Calculated properties

Compound & Space group & Method & Remark & Result \\
\hline
BaIr4In6 & I-42m & r2SCAN meta-GGA & - & wavelength (dip in reflectance) 470 nm; reflectance (dip in reflectance) 38 % \\
AgPH2Se2 & C2/m & HSE06 hybrid DFT & - & theoretical band gap 2.13 eV \\
Cs3ScNp2Te6 & C2/m & r2SCAN+rVV10 & - & magnetisation 0.20 T \\
Cr3RuN & Pm-3m & r2SCAN meta-GGA & metallic, and in good metals electrons carry most of the heat & bulk over shear modulus 1.48; longitudinal sound speed 6.38 km/s; transverse sound speed 3.80 km/s; mean sound speed 4.21 km/s; Debye temperature 551 K; minimum lattice thermal conductivity 1.5 W/(m K) \\
SrZnBi2 & Pnma & r2SCAN+rVV10 & - & states at the Fermi level 0.096 per eV per atom \\
BaCo2In9 & P6/mmm & r2SCAN meta-GGA & - & permittivity at 633 nm (ε1) -1.8; permittivity at 633 nm (ε2) 27 \\
RbGe2N3 & Cmc21 & HSE06 hybrid DFT & - & theoretical least direct gap 2.75 eV; theoretical band gap with spin-orbit coupling 2.75 eV \\
Sc3BiPO & P21/m & r2SCAN meta-GGA & - & absorption of a small sphere in water (400 to 700 nm) 12 μm²/μm³; absorption of a small sphere in water (700 to 1350 nm) 6.5 μm²/μm³ \\
Au3Bi & P63/mmc & r2SCAN meta-GGA & - & unscreened plasma energy of free electrons 5.31 eV; least unscreened plasma energy over polarisations 5.24 eV; lowest plasmon 11.47 eV; plasmonic quality −ε1/ε2 at 633 nm 0.50; sunlight absorbed by an opaque piece 32 %; daylight through a 10 nm film 20 % \\
HfVGe & P4/nmm & r2SCAN meta-GGA & metallic, and in good metals electrons carry most of the heat & electronic thermal conductivity by Wiedemann Franz at 300 K 46 W/(m K); bulk over shear modulus 1.74; longitudinal sound speed 5.07 km/s; transverse sound speed 2.89 km/s; mean sound speed 3.21 km/s; Debye temperature 376 K; minimum lattice thermal conductivity 0.93 W/(m K) \\
BiNiRhO6 & P42nm & r2SCAN+U & - & mean Bader charge (Bi) 2.56 e; mean Bader charge (Ni) 1.44 e; mean Bader charge (Rh) 1.88 e; mean Bader charge (O) -0.98 e \\
KCo2PdBr8 & P-1 & HSE06 hybrid DFT & - & sizes of the largest moments within atomic spheres (Co) 2.56 μB; sizes of the largest moments within atomic spheres (Pd) 0.48 μB \\
ErPN2 & P21/m & r2SCAN meta-GGA & - & electron density of states mass 0.63 m_e; effective density of conduction states at 300 K 1.2e+19 per cm³; distance to the next conduction band 1.89 eV; hole mass 0.47 m_e; hole density of states mass 1.5 m_e; effective density of valence states at 300 K 4.5e+19 per cm³ \\
Y2Rh2Zn & Immm & r2SCAN meta-GGA & - & field gradient Vzz (Y) -5.12 ×10²¹ V/m²; field gradient's asymmetry (Y) 0.56; field gradient Vzz (Rh) -13.1 ×10²¹ V/m²; field gradient's asymmetry (Rh) 0.94; field gradient Vzz (Zn) 9.33 ×10²¹ V/m²; field gradient's asymmetry (Zn) 0.40 \\
LaRh3Zn2 & P6/mmm & r2SCAN meta-GGA & - & volume 17.2 Å³ per atom \\
PdAu2F8 & P21/c & r2SCAN shifted to the HSE06 gap & - & refractive index at 589 nm (at 3° from a) 1.65; refractive index at 589 nm (nearly perpendicular to the ab plane) 2.02; refractive index at 589 nm (along b) 2.03 \\